{"compound": "(0001)-oriented α-Al2O3 with its surface hydroxylated to 15.3 bridging OH per nm²", "system": "surface O atom (bonded to 2 Al, and to Si of the adsorbate; level with the adsorbate-free surface's top heavy atom; one of 2 alike) beside the adsorbed product of the step O-H* + O-SiCl3* → (O)2SiCl2* + HCl (earlier: SiCl4 binds at O-H and loses Cl as HCl), surface coverage 0.73 nm⁻²", "method": "r²SCAN+rVV10", "remark": "the product may have lower forms", "O-Al bond length (min) [Å]": 1.83, "largest bond length d(O–Al) [Å]": 2.08, "length of the O-Si bond to the adsorbed species [Å]": 1.63}